Formula  Space group  Case  Method  Remark  Result
Langmuir–Hinshelwood reaction PtCl2(CO)2* + SiCl3* → PtCl(CO)2* + SiCl4* on the Si termination of PtSi(011) (axis convention b < a < c)  -  -  RPBE//rev-vdW-DF2  this method puts whole depositions too far uphill; a pose with a barely broken bond is lower; a bond is so stretched that an adsorbate may be little more than its pieces  reaction energy at infinite separation of the adsorbed species -0.35 eV
W-doped Janus 2H-WSSe monolayer, W on the S sublattice, free-standing  -  -  HSE06  -  thermodynamically stable charge state with the Fermi level at mid-gap 0.00 e; highest stable charge state 1 e; stable charge state, min. -1 e
t-HfO$_{2}$ (112) slab in vacuum (P42/nmc, 16 cation layers)  -  indexed on a 3.6 × 3.6 × 5.2 Å cell, bare, held to its symmetry  r2SCAN+rVV10  not checked against measurements; keeps its phase only while its symmetry is held  layer-averaged bond length for cation layer 1 (layer 1 outermost, both faces averaged) 2.077 Å; layer-averaged bond length for cation layer 2 (layer 1 outermost, both faces averaged) 2.125 Å; layer-averaged bond length for cation layer 3 (layer 1 outermost, both faces averaged) 2.119 Å; layer-averaged bond length for cation layer 4 (layer 1 outermost, both faces averaged) 2.150 Å; layer-averaged bond length for cation layer 5 (layer 1 outermost, both faces averaged) 2.147 Å; layer-averaged bond length for cation layer 6 (layer 1 outermost, both faces averaged) 2.135 Å
Pb-doped orthorhombic Pbcn HfO$_{2}$ with 6.25% of cation sites doped and charge-compensating O vacancies on 3.12% of O sites  -  stress-free, one quasi-random Hf30Pb2O62 cell  r2SCAN  not checked against measurements  relative energy with respect to the ferroelectric Pca2_1 phase 36.2 meV per formula unit
ZnMe2 adsorbed on bare CoSi2(111), ending in a Si-Co-Si trilayer  -  coverage 0.91 per nm², reacted: split into ZnCH3 (on Co) and CH3 (on Si), 1 Zn-C bond opened  vdW-DF2  not checked against measurements; other products may be lower  reactive adsorption energy E$_{ads}$ vs. gas-phase adsorbate (more negative = stronger binding) -1.50 eV
polar orthorhombic (Pca21) Hf0.5Zr0.5O2 with Mg on 3.12% of the cation sites and compensating vacancies on 1.56% of the O sites  -  (111) film at -2% biaxial strain, one quasi-random Zr16Hf15MgO63 cell  r2SCAN+rVV10  -  mean Born effective charge on Mg atoms 2.25 e; mean Born effective charge on Hf atoms 5.21 e; mean Born effective charge on Zr atoms 5.30 e; mean Born effective charge on O atoms -2.62 e
MoPt$_{2}$  Immm, orthorhombic  r2SCAN structure, axes a < b < c  PBEsol + Boltzmann transport with a constant mean free path  the same calculation in r2SCAN missed its lab check; the lattice has imaginary phonons at 295 K in one or more functionals; so anisotropic that a polycrystal's value can lie far from the mean  ordinary Hall coefficient for B ∥ a and ω$_{cτ}$ ≪ 1 at 295 K (R$_{H}$ < 0 for electrons) 1.75 ×10⁻¹⁰ m³/C; initial slope dρ_H/dB of the ordinary Hall resistivity for B ∥ b at 295 K (negative if electron-like) 0.326 ×10⁻¹⁰ m³/C; ordinary Hall coefficient R$_{0}$ in the low-field limit (T = 295 K, H ∥ c, negative for electrons) 1.38 ×10⁻¹⁰ m³/C; orientationally averaged weak-field ordinary Hall coefficient at 295 K 1.15 ×10⁻¹⁰ m³/C
layered hexagonal (held flat) AlN with Ca on 16.7% of the cation sites and Hf on 16.7% of the cation sites  -  stress-free, one quasi-random Al32Ca8Hf8N48 cell  HSE06 on r2SCAN+rVV10 geometries  not checked against measurements  valence band edge relative to the wurtzite VBM, with levels aligned at the anions 0.39 eV; CBM relative to wurtzite CBM (aligned at the anions) -0.52 eV
amorphous InGaZnO4 of low density (5.53 g/cm³)  -  In atom (bonded to 5 O; 3.84 Å from the defect) at interstitial H (charge -1; as a hydroxyl; nearest metals Zn at 2.4 Å, Zn at 2.5 Å, Zn at 2.6 Å, In at 3.3 Å and Ga at 3.4 Å)  LAK on r2SCAN geometries  such values missed their lab check, which had only other elements; a learned potential made the glass; it may ionize in a larger cell; metals trap two of the electrons, and in HSE06 such forms are almost never as stable as charge +1; includes a lasting rearrangement of the glass  C_Q (e²qQ/h) of ¹¹⁵In 269 MHz
HCOO adsorbed on Ru(0001) precovered with 0.6 cymene per nm²  -  1.59 nm² cell, cymene: p-cymene  r2SCAN+rVV10//rev-vdW-DF2  the same calculation in rev-vdW-DF2 missed its lab check on clean surfaces  E$_{f}$ [H$_{2}$O(g)/CH$_{4}$(g)/H$_{2}$(g) reference] 0.71 eV
one Ag atom on free-standing monolayer h-BN with a 21.8° tilt boundary of pentagons and heptagons, with N-N bonds  -  -  rev-vdW-DF2 on r2SCAN+rVV10 geometries  not checked against measurements  activation energy for passing through the sheet from above, starting from the landing site 4.85 eV; ΔE‡ for upward passage through the sheet, relative to the landing site on the lower face 4.82 eV
the gas-phase dissociative electron attachment e⁻ + ReO3(NH2) → ReO2(NH2) + O⁻  -  -  CCSD(T)//ωB97X-D3(BJ)  not checked against measurements; some of this molecule's thresholds have a large triples correction  thermochemical reaction threshold ΔE(0 K) 4.39 eV
wurtzite AlN with Zr on 18.8% of the cation sites and compensating vacancies on 6.25% of the cation sites  -  stress-free, one quasi-random Al36Zr9N48 cell  r2SCAN+rVV10  not checked against measurements  cell length a 3.221 Å; lattice constant c 4.964 Å
GeSi$_{3}$  P$\bar{4}$m2, tetragonal  substitutional Au impurity at the Si site (Au$_\text{Si}$), an ordered alloy, on the 2g site with 2 Si + 2 Ge neighbours at a mean 2.38 Å  HSE06  -  nearest-neighbour Au–Si distance, charge state +1 2.43 Å; Au dopant offset from the lattice site at q = +1 0.07 Å; nearest-neighbour Au–Si distance, charge state 0 2.37 Å; Au dopant offset from the lattice site at q = 0 0.19 Å; nearest-neighbour Au–Si distance, charge state -1 2.37 Å; Au dopant offset from the lattice site at q = -1 0.16 Å
surface reaction CO(ads) → C(ads) + O(ads) on Rh(111) with CO preadsorbed at a coverage of 9.9 nm⁻²  -  1.01 nm² cell  rev-vdW-DF2  not checked against measurements  reaction energy at infinite separation of the adsorbed species 1.74 eV
tetragonal P42/nmc ZrO$_{2}$ (100) film sandwiched between W(110) electrodes under short-circuit conditions  -  8 cation planes thick, clamped to the polar phase's lattice, pseudocubic indices, fourfold axis in the plane along the polar phase's long axis, bcc W strained to fit the film, abrupt single-domain model, planes counted from an interface, mean of both sides  r2SCAN+rVV10  not checked against measurements  layer-resolved density of states at E$_{F}$ for cation layer 1 0.18 per eV per cation; layer-resolved density of states at E$_{F}$ for cation layer 2 0.01145 per eV per cation; layer-resolved density of states at E$_{F}$ for cation layer 3 0.00084 per eV per cation; layer-resolved density of states at E$_{F}$ for cation layer 4 8.6e-05 per eV per cation
GaP(110) surface without adsorbates  -  reaction Bi (adatom) + P (top layer) → Bi (top layer) + P (adatom) (an adatom's exchange into the top layer), 1.25 nm² cell  transition-state theory on r2SCAN+rVV10  not checked against measurements; a lower path may exist  log10 of the rate constant in s⁻¹ at 400 °C -2.2; log10 of the rate constant in s⁻¹ at 550 °C 0.5; log10 of the rate constant in s⁻¹ at 700 °C 2.3
Zr$_{2}$Si  I4/mcm, tetragonal  O at an interstitial site (O$_\text{i}$)  RPBE + defect scattering theory  not checked against measurements  Tr(Δρ$_{0}$)/(3c) (c → 0) 31.6 μΩ cm per at.%
alpha-quartz SiO$_{2}$  -  complex of a substitutional P impurity at the Si site and an O monovacancy (P$_\text{Si}$–V$_\text{O}$), charge 0, spin 1/2, about C1 symmetry, nucleus: O with 1 P at 1.60 Å and 1 Si at 1.63 Å, 3.13 Å from the atom with the most spin  r2SCAN on HSE06 geometries  in a test radical the isotropic part was over 25% off the all-electron value  ¹⁷O isotropic hyperfine coupling constant 7.27 MHz; electron–nuclear dipolar coupling constant T for ¹⁷O (A∥ = A$_{iso}$ + 2T) -3.20 MHz
clean Si(001) 2×1 surface, four-dimer cell  -  reaction SiH3CH3(g) → SiH2CH3* + H* (dissociative adsorption) at the two atoms of one dimer (bare Si and bare Si), 1.18 nm² cell  r2SCAN+rVV10  not checked against measurements  adsorption energy before reaction (negative if bound) -0.61 eV; reaction energy relative to the separated reactants -2.35 eV
(310) twin boundary of NiSi in its MnP-type structure  -  -  RPBE  not checked against measurements  grain boundary energy 0.774 J/m2
AlN(10$\bar{1}$0) with all Al on-top sites singly occupied by NH$_{2}$ and all N on-top sites by H  -  band of the C-H stretch of CH3 bonded to N (the 3rd highest in wavenumber of 3 such; 2 modes per cell) at the reacting site after the step N-H* + Hf(NEtMe)4 → N-Hf(NEtMe)3* + HNEtMe, 0.9 nm² cell  r2SCAN+rVV10  noisy force constants; the product may have lower forms  intensity-weighted average harmonic wavenumber 2879 cm-1; 0→1 transition wavenumber (Morse oscillator estimate) 2750 cm-1; ν̃_harm with H replaced by ²H 2082 cm-1
β-Si3N4(0001) with 6.0 NH2 and 6.0 NH per nm²  -  N atom (in C4H12HfN2; bonded to 2 C and Hf; one of 2 alike) of the adsorbed product of the step N-H* + N-Hf(NMe2)3* → (N)2Hf(NMe2)2* + HNMe2 (earlier: Hf(NMe2)4 binds at N-H and loses NMe2 as HNMe2), coverage 0.67 per nm²  PBEsol ΔSCF on r2SCAN+rVV10 geometries  its lab check passed, but had no case like this; the product may have lower forms  binding energy E$_{b}$ of the nitrogen 1s level with respect to the vacuum level of the surface without adsorbates (calibrated to one measured line) 401.80 eV; E$_{B}$(N 1s) − E$_{B}$(substrate N 1s) 1.25 eV
adsorbed SiH$_{3}$SiH$_{2}$ on the silicon-terminated (111) surface of C54-phase TiSi$_{2}$ already bearing 8.8 bromine adatoms per square nanometer  -  1.36 nm² cell  r2SCAN+rVV10//rev-vdW-DF2  the same calculation in rev-vdW-DF2 missed its lab check on clean surfaces; the surface itself rearranges; the layer rearranges into a higher form than its reference, and a lower one may exist; an adsorbed state may be short-lived; the layer has a lower arrangement that the search missed; the search may have missed a lower arrangement of the layer; may include a further rebuilding of the surface; the layer is metastable  formation energy referenced to gas-phase SiH$_{4}$ and H$_{2}$ 0.52 eV; ΔE$_{ads}$ relative to the clean surface (positive = weaker adsorption) 1.05 eV
Mo(110) with a (2×1) overlayer of 0.5 ML O in threefold hollow sites  -  HfCl4 adsorbed, 1.12 nm² cell, gas at 10 Pa  transition-state theory on optB88-vdW//r2SCAN+rVV10  not checked against measurements  log10 of the equilibrium site occupancy (fraction of sites) by the intact molecule at 250 °C, neglecting reactions 0.0
diamond-cubic Ge  -  substitutional Hg atom (Hg$_\text{Ge}$), net spin 1 μB at charge -1 and 0 μB at charge -2  r2SCAN  depends on the cell's size  total mass-weighted distortion ΔQ (-1/-2) 1.09 amu^½ Å; largest atomic displacement between the -1 and -2 charge states 0.03 Å
gaseous Ga(C5H10NOS)3 (C5H10NOS has SMILES CCN(CC)C(=O)[S-])  -  from the crystal with space group P-1, 2 formula units per primitive cell, hypothetical packing copied from the In analogue  rev-vdW-DF2  -  total dipole moment μ$_{tot}$ 1.73 D; mean bond length ⟨d(Ga–O)⟩ 2.048 Å; mean bond length ⟨d(Ga–S)⟩ 2.427 Å
bare W(110)  -  reaction [CH3S]* + HfCl4 → Cl* + [CH3S]HfCl3 at a full inhibitor layer of methanethiol (bound by MeSH → CH3S* + ½ H2; 8.1 per nm²), 1.48 nm² cell, gas at 10 Pa  transition-state theory on optB88-vdW//r2SCAN+rVV10  not checked against measurements; from a constrained structure, not a true saddle; the final products' energy is unknown; with estimated vibrations  log₁₀ of the net reaction rate per surface site (s⁻¹) at 150 °C, side reactions ignored -20.0; log₁₀ of the net reaction rate per surface site (s⁻¹) at 250 °C, side reactions ignored -16.5; log₁₀ of the net reaction rate per surface site (s⁻¹) at 350 °C, side reactions ignored -14.0
gas-phase VOBr$_{2}$ fragmenting into VOBr and atomic bromine  -  -  B2GP-PLYP-D3(BJ)//ωB97X-D3(BJ)  not checked against measurements  ΔE$_{diss}$(0 K) 3.66 eV
amorphous In-Ga-Zn oxide (In:Ga:Zn = 1:1:2)  -  O atom (neighbours Zn at 1.95 Å (which has 5 O), Zn at 1.96 Å (4 O), Zn at 2.07 Å (4 O), In at 2.20 Å (4 O); 3.38 Å from the defect) at an O vacancy (charge 0; the missing O was bonded to 2 In and 2 Zn; nearest metals Zn at 1.7 Å, In at 1.7 Å, In at 2.3 Å, Zn at 3.0 Å and Ga at 3.5 Å)  r2SCAN  such values missed their lab check; a learned potential made the glass; the structure isn't a minimum in HSE06; the sign means little, as η is near 1  C_Q (e²qQ/h) of ¹⁷O -0.90 MHz; EFG tensor asymmetry 0.89
wurtzite ZnO  P6$_{3}$mc, hexagonal  O monovacancy (V$_\text{O}$), net spin 1 μB at charge +1 and 0 μB at charge 0  HISS  one charge is never the lowest (negative U); such values missed their lab check  Franck–Condon energy E$_{FC}$ in final charge state +1, from the ground-state geometry of initial charge state 0 1.30 eV; Huang–Rhys factor in charge state +1, starting from the geometry of charge state 0 73; effective vibrational energy ħΩ of the charge +1 state along the +1/0 configuration coordinate 16 meV; Franck–Condon energy E$_{FC}$ in final charge state 0, from the ground-state geometry of initial charge state +1 1.23 eV; Huang–Rhys factor in charge state 0, starting from the geometry of charge state +1 54; effective vibrational energy ħΩ of the charge 0 state along the +1/0 configuration coordinate 20 meV
zinc-blende SiGe  F-43m  C on Si's site next to interstitial H, an ordered alloy, charge 0, spin 1/2, about C3v symmetry, nucleus: Ge with 1 H at 2.16 Å and 3 Si at 2.35 Å, with the most spin  PBEsol on HSE06 geometries  the isotropic part lacks core polarization  isotropic ⁷³Ge hyperfine constant -22.0 MHz; ⁷³Ge axial hyperfine parameter b (defined by A∥ = a + 2b) -20.1 MHz